TaNbC2 (P4/mmm), (110) surface, 4.4 Å film
functional: RPBE
density of states within about 0.2 eV of the Fermi level: 0.318 states/eV per atom

CrB-type YbSi
functional: DFT (PBEsol)
remark: doubtful
density of states within about 0.2 eV of the Fermi level: 0.399 states/eV per atom
mean Fermi velocity: 3.843 10⁵ m/s

rutile WO2 (P42/mnm), (001) surface, 4.1 Å film
functional: DFT (PBE)
density of states within about 0.2 eV of the Fermi level: 0.289 states/eV per atom

Sn4Pb (I-4m2), (100) slab, 4.7 Å thick
functional: DFT (PBEsol)
remark: doubtful
density of states within about 0.2 eV of the Fermi level: 0.451 states/eV per atom

PdPtGeSi (Pmn2_1)
functional: DFT (PBEsol)
density of states within about 0.2 eV of the Fermi level: 0.256 states/eV per atom

RuIr (P4/mmm), (110) surface, 3.8 Å film
functional: DFT-LDA
density of states within about 0.2 eV of the Fermi level: 1.905 states/eV per atom

Nb2Ta2C3 (R3m), (11-20) slab, 7.8 Å thick
functional: DFT (PBEsol)
density of states within about 0.2 eV of the Fermi level: 0.672 states/eV per atom

MnCoB2 (Pmn21), (100) surface, 7.6 Å film
functional: DFT (PBE)
density of states within about 0.2 eV of the Fermi level: 0.482 states/eV per atom
spin polarisation near the Fermi level: -51.70 %
largest spin moment on one atom: 2.676 μB